First-principles data

- amorphous SiO2 of low density, one CH4 molecule, at one cell's lowest site, centred 3.45 Å from the nearest atom of the undisturbed glass, closest contact H to O 2.72 Å: rev-vdW-DF2 on r2SCAN+rVV10 geometries (remark: not checked against measurements; the glass is a bond-switching model) solution energy (from the free gas, negative if bound) -0.28 eV
- the gas-phase dissociation GaH(OEt) → GaH + OEt: ωB97M-V//ωB97X-D3(BJ) (remark: not checked against measurements; a structure keeps a stray imaginary mode) bond dissociation energy at 0 K 2.19 eV
- gas-phase negative ion formation via e⁻ + TaFCl → TaCl + F⁻: r2SCAN-D4//ωB97X-D3(BJ) (remark: not checked against measurements; includes a large, rough spin-orbit shift; a ground state's spin is unsure) thermochemical threshold energy at 0 K 3.70 eV
- CHICO* on Ru(0001): detailed balance with unit sticking on r2SCAN+rVV10//rev-vdW-DF2 (remark: the same calculation in rev-vdW-DF2 missed its lab check on binding energies; some starts fell apart, so it may be short-lived) log10 of the desorption rate constant in s⁻¹ (200 °C) -20.4, log10 of the desorption rate constant in s⁻¹ (300 °C) -13.6, log10 of the desorption rate constant in s⁻¹ (400 °C) -8.9
- layered hexagonal (held flat) GaN with Y on 16.7% of the cation sites, clamped to the wurtzite phase's (0001) plane at +2% biaxial strain, one quasi-random Ga40Y8N48 cell: PBEsol (remark: not checked against measurements) lattice constant a 3.353 Å, lattice constant c 4.900 Å
- fcc gold, Si_Au defect: RPBE (remark: the same calculation in PBEsol missed its lab check) isotropic principal value of the elastic dipole (positive if it expands the crystal) -2.0 eV
- amorphous mixed oxide of indium, gallium and zinc in the atomic proportions 2:1:1, O atom (neighbours In at 2.01 Å (which has 5 O), In at 2.12 Å (4 O), In at 2.15 Å (6 O); 3.02 Å from the defect) at an O vacancy (charge 0; the missing O was bonded to 3 In and 1 Ga; nearest metals In at 1.8 Å, Ga at 1.9 Å, In at 2.6 Å, In at 3.4 Å and In at 3.6 Å): r2SCAN ΔSCF (remark: not checked against measurements; a learned potential made the glass) core-level O 1s binding-energy shift (relative to its element's mean in the defect-free film) -0.60 eV
- uncovered (110) face of molybdenum, C atom (bonded to H, 2 C and Ru, and to Mo of the surface; one of 2 alike) of intact adsorbed RuCp2, θ = 0.89 nm⁻²: r2SCAN ΔSCF on r2SCAN+rVV10 geometries (remark: not checked against measurements; partly dissociated, with a bond stretched by over 18%) core-level C 1s binding-energy shift (relative to C bonded to H, 2 C and Ru in gaseous RuCp2, after adding the adsorbate-free surface's work function) -1.14 eV, initial-state part of the C 1s shift (relative to C bonded to H, 2 C and Ru in gaseous RuCp2, after adding the adsorbate-free surface's work function) 1.42 eV, final-state (screening) part of the C 1s shift (relative to C bonded to H, 2 C and Ru in gaseous RuCp2, after adding the adsorbate-free surface's work function) -2.56 eV
- polar orthorhombic (Pca21) Hf₀.₅Zr₀.₅O₂ with Co on 3.12% of the cation sites and compensating vacancies on 1.56% of the O sites, 0 GPa, Zr₁₆Hf₁₅CoO₆₃ quasirandom supercell, single configuration, single domain, 1-axis on the long axis, 3-axis on the polarization vector as defined from cubic fluorite: r2SCAN+rVV10 (remark: not checked against measurements) piezoelectric constant d33 -2.0 pm/V, piezoelectric constant d31 -2.2 pm/V, piezoelectric constant d32 -2.8 pm/V, piezoelectric constant d15 -2.7 pm/V, piezoelectric constant d24 7.7 pm/V, piezoelectric constant d33,f of a clamped film (along c) -3.60 pm/V
- clean Si(001)-(2×1) surface, band of the antisymmetric C-H stretch of CH3 bonded to Si (2 modes per cell) at the reacting site after the step SiH3CH3(g) → SiH2CH3* + H* (at the two atoms of one dimer (bare Si and bare Ge)), computational cell 2.4 nm² in area: PBEsol (remark: the product may have lower forms) harmonic wavenumber (intensity-weighted mean) 3040 cm-1
- amorphous Al2O3 with 7.2 OH per nm², reaction WCl5 → WCl4* + Cl*, 1.11 nm² cell, gas at 10 Pa: transition-state theory on HSE06-D3(BJ)//r2SCAN+rVV10 (remark: r2SCAN+rVV10 missed its lab check on sticking probabilities; a higher saddle may lie on the way; an unconfirmed saddle; includes a surface proton's move; one patch of a glass that a learned potential made; other bonds change too; the adsorbed molecule has a nearly broken bond; the product can fall back, so it assumes a further step that takes 1 s; the product is barely a minimum; the slab has a lower form; with estimated vibrations) log10 of the net rate per site in s⁻¹, ignoring competing reactions (150 °C) -4.0, log10 of the net rate per site in s⁻¹, ignoring competing reactions (250 °C) -3.1, log10 of the net rate per site in s⁻¹, ignoring competing reactions (350 °C) -2.5, log10 of the net rate per site in s⁻¹, ignoring competing reactions (450 °C) -2.1
- w-AlN:In with In at 33.3% of cation sites, zero stress, one Al₃₂In₁₆N₄₈ special quasirandom structure (SQS): LDA longitudinal sound speed along c at open circuit 8.38 km/s
- Si₄O₅N₂ on (001)-oriented Si, Si atom (bonded to 1 O at 1.60 Å and 3 N at 1.69 to 1.89 Å; 0.0 Å from the defect's centre; 1.4 Å into the amorphous Si4O5N2 from the interface) at a Si dangling bond (backed by two N and one O) (charge +1; 1.4 Å into the amorphous Si4O5N2 from the interface) in a stack: HSE06 ΔSCF (remark: atoms' shifts narrowly missed their lab check; one small model of the interface; the frozen core made Si's shifts 12% too large in test molecules; includes this model's interface dipole) core-level Si 2p binding-energy shift (relative to the mean line inside the Si without the defect) 4.16 eV
- bare Si₀.₅Ge₀.₅(100) in the p(2×2) buckled-dimer reconstruction, surface Ge atom (bonded to 3 Si, and to Si of the adsorbate; 0.5 Å below the adsorbate-free surface's top heavy atom) beside reacted SiHCl3 (split into Cl2HSi (on Ge) and Cl (on Si)), θ = 0.82 nm⁻²: r2SCAN on r2SCAN+rVV10 geometries (remark: one random arrangement of the alloy; other products may be lower) Bader charge of Ge (ground state) -0.33 e, Bader charge of Ge (with the core hole, counting its charge) -1.11 e
- gas-phase dissociative electron attachment e⁻ + HfCp(NH2) → HfCp + NH2⁻: PBE0-D3(BJ)//ωB97X-D3(BJ) (remark: not checked against measurements) thermochemical threshold energy at 0 K 3.87 eV
- Mo adatom on Al/Mo-terminated A15 Mo3Al(100), unreconstructed surface, lowest-energy termination: PBEsol + transition-state theory with r2SCAN vibrations (remark: the same calculation in r2SCAN missed its lab check on pure metals' adatoms; a lower path may exist; this ideal face wouldn't be stable in equilibrium) log10 of the defect's own diffusion coefficient in cm²/s at 300 °C (along the faster of two perpendicular surface axes) -22.2, log10 of the surface mass-transport diffusivity δD in cm³/s at 100 °C (along the faster of two perpendicular surface axes, stoichiometric crystal) -50.0, log10 of the surface mass-transport diffusivity δD in cm³/s at 300 °C (along the faster of two perpendicular surface axes, stoichiometric crystal) -36.2, log10 of the surface mass-transport diffusivity δD in cm³/s at 400 °C (along the faster of two perpendicular surface axes, stoichiometric crystal) -32.4
- low-density a-InGaZnO₄ model with ρ = 5.53 g·cm⁻³, mean spectrum of 8 random O atoms, quenched, defect-free, sample ID 2, 1 eV broadening applied, energy calibrant: measured ZnO peak: r2SCAN with half a core hole (remark: not checked against measurements; a learned potential made the glass) peak cross-section of the O K-edge absorption (1st of 3 peaks) 0.99 Mb, peak cross-section of the O K-edge absorption (2nd of 3 peaks) 0.85 Mb, peak cross-section of the O K-edge absorption (3rd of 3 peaks) 0.47 Mb
- non-crystalline TiO₂ with 4.1 surface OH groups per square nanometer, bis(ethylcyclopentadienyl)ruthenium adsorbed on a full inhibitor layer of 3-hexyne (bound by hexyne + H* → C6H11*; 2.7 per nm²), 1.46 nm² of surface per supercell: transition-state theory on r2SCAN+rVV10 (remark: not checked against measurements; one patch of a glass that a learned potential made; with estimated vibrations) Arrhenius activation energy of molecular desorption (250 °C) 0.57 eV, log10 of the prefactor of molecular desorption in s⁻¹ (250 °C) 18.2, log10 of the rate constant of molecular desorption in s⁻¹ (150 °C) 11.4, log10 of the rate constant of molecular desorption in s⁻¹ (250 °C) 12.7
- NH₃ on the bare RuO₂(110) surface, molecularly adsorbed at 0.85 per nm²: r2SCAN+rVV10 (remark: the slab's magnetism is unchecked; the slab's magnetism is probably much exaggerated) net Bader charge on the adsorbate 0.20 e, work function change on adsorption -0.72 eV, magnitude of the adsorbate's Hirshfeld spin moment 0.00 μB
- step TiF₂* + H* → TiF* + HF* on the Al-terminated γ-TiAl(110) surface: harmonic transition-state theory on r2SCAN+rVV10//rev-vdW-DF2 (remark: the same calculation in rev-vdW-DF2 missed its lab check on barriers; the energy of spin polarization is rev-vdW-DF2's; the saddle is only one stage's, and another may be higher; DFT didn't follow the whole path; the slab's lower magnetic state isn't used) log10 of the forward rate constant in s⁻¹ (200 °C, per site at unit coverages) -17.2, log10 of the forward rate constant in s⁻¹ (300 °C, per site at unit coverages) -11.5, log10 of the forward rate constant in s⁻¹ (400 °C, per site at unit coverages) -7.5, log10 of the backward rate constant in s⁻¹ (300 °C, per site at unit coverages) 11.0
- boron nitride in F4̄3m, Co_B defect, lowest-energy structure taken separately for each charge: HSE06 (remark: not checked against measurements) relaxation volume (charge -1, Fermi level at the valence band top) 9.8 Å³, relaxation volume (charge -1, Fermi level at the conduction band bottom) 9.3 Å³, slope of the formation energy with tensile biaxial strain in the (001) plane (charge -1, Fermi level at the valence band top) -386 meV/%, slope of the formation energy with tensile strain under uniaxial stress along [110] (charge -1, Fermi level at the valence band top) -195 meV/%
- gas-phase negative ion formation via e⁻ + ReO₃(NH₂) → ReO₂(NH₂) + O⁻: B2GP-PLYP-D3(BJ)//ωB97X-D3(BJ) (remark: not checked against measurements) thermochemical threshold energy at 0 K 4.65 eV
- a free-standing (112) film of 8 cation layers cut from tetragonal (P42/nmc) Hf0.5Zr0.5O2, indexed on a 3.6 × 3.6 × 5.2 Å cell, Hf and Zr in alternate planes, with 3 H2O taken up on each face per 37 Å² cell: r2SCAN+rVV10 (remark: not checked against measurements; it may have no barrier to the lower form; only metastable) spacing between cation layers 1 and 2 (counted from the surface, mean of both faces) 1.684 Å, spacing between cation layers 2 and 3 (counted from the surface, mean of both faces) 1.945 Å, spacing between cation layers 3 and 4 (counted from the surface, mean of both faces) 1.786 Å, spacing between cation layers 4 and 5 (counted from the surface, mean of both faces) 1.866 Å
- moly disilicide, [33̄1]-oriented step edge on the (110) face, C11b structure, unreconstructed, one layer high, from the vicinal (3 2 -3) surface with terraces 5.6 Å wide, for the Mo atom with 8 neighbours within 3.13 Å: PBEsol outward displacement from the bulk site (normal to the vicinal surface) -0.10 Å, mean change in its bond lengths from the bulk -1.5 %, centre of its occupied d states (relative to the Fermi level) -2.46 eV
- NH₂/NH-terminated amorphous Si₃N₄ (4.3 NH₂/nm², 4.3 NH/nm²), reaction N-[C2H6ClSi]* + MoCl5 → N-MoCl4* + [C2H6ClSi]Cl at a full inhibitor layer of dichlorodimethylsilane (bound by SiMe2Cl2 + H* → SiC2H6Cl* + HCl; 2.6 per nm²), 1.16 nm² slab cell, gas phase at 10 Pa: transition-state theory on optB88-vdW//r2SCAN+rVV10 (remark: not checked against measurements; from a constrained structure, not a true saddle; its edge-sharing tetrahedra may be unusually reactive; its electronic state is in doubt; one patch of a glass that a learned potential made; the slab has a lower form; with estimated vibrations) log10 of the rate constant of the reaction from the adsorbed state in s⁻¹ (400 °C) -17.0
- HBr-dosed m-HfO₂(1̄11), initially clean, at an uptake of 0.8 HBr nm⁻², reaction HBr(g) → HBr(surface, split or whole), periodic surface cell, 1.31 nm² in area: r2SCAN+rVV10 (remark: not checked against measurements) mean reaction energy (from zero up to this coverage) -2.31 eV
- Mg-doped anatase TiO₂ with 1 Mg substituting for Ti and 1 oxygen vacancy per 8 formula units, lowest-energy arrangement identified, unstressed, Cm, a ≤ b in the ideal anatase setting: PBEsol (remark: the same calculation in PBEsol on the r2SCAN+rVV10 structure missed its lab check; the anatase cell is probably only metastable) optical permittivity along a 5.90, optical permittivity along b 5.21, optical permittivity along c 5.47
- thermal ALD of Rh on Rh(111) from Rh(acac)3, then HI, then H2, doses: 10 Pa for 2 s then 100 Pa for 10 s then 100 Pa for 10 s, with 5 s purges, acac: acetylacetonate: a mean-field microkinetic model on optB88-vdW//rev-vdW-DF2 (worse than guessing on published processes) (remark: this model missed its lab check; the model has no sink for the precursor's carbon, so any that stays limits growth; no growth of Rh, with solid C favoured; that may be false, as this functional puts deposition too far uphill; not yet steady) net Rh growth per cycle (100 °C) 0.00 atoms/nm²
- the gas-phase reaction As(OiPr)3 → AsH(OiPr)2 + Me2CO: r2SCAN-D4//PBE0-D3(BJ) (remark: not checked against measurements) activation enthalpy at 298 K (one step) 179.2 kJ/mol
- bare RuAl(110) surface, surface Ru atom (bonded to 6 Al and 4 Ru, and to C and O of the adsorbate; 0.1 Å above the adsorbate-free surface's top heavy atom) beside intact adsorbed acetic acid, θ = 1.00 nm⁻²: PBEsol ΔSCF on r2SCAN+rVV10 geometries (remark: its lab check passed, but had no case like this; its calibration, in a metal, may not carry over) core-level Ru 3d5/2 binding energy (from the Fermi level, calibrated to one measured line) 279.11 eV
- SiH2Cl2 adsorbed on bare monoclinic ZrO2(-111), coverage 0.75 per nm², intact: ωB97M-V//r2SCAN+rVV10 (remark: not checked against measurements; at best metastable, as a reacted form is lower in r2SCAN+rVV10) adsorption energy (negative if bound) -1.60 eV
- alpha-gallium mononitride, Na_Ga defect, charge 0, spin 1, about Cs symmetry, nucleus: Ga with 4 N at 1.89 to 1.98 Å, 4.8 Å from the atom with the most spin, mean of 3 alike: PBEsol on HSE06 geometries (remark: the isotropic part lacks core polarization) isotropic ⁶⁹Ga hyperfine coupling a -12.4 MHz, axial ⁶⁹Ga hyperfine coupling b (A∥ = a + 2b) 0.82 MHz